compound; symmetry; system; theory; lowest optical phonon at the zone centre (negative if imaginary) [cm⁻¹]
Sc4Se3STe2; C2; +2% biaxial strain in the (010) plane; DFT-PBEsol; 29.69
CdHfO3; R-3; +0.8% biaxial strain in the (10-10) plane; PET-OMAD-S (machine-learned potential); 96.95
VGe; P2₁3; -; DFT-PBEsol; 123.0
TiAgCu; I4mm; -; DFT-PBEsol; 171.7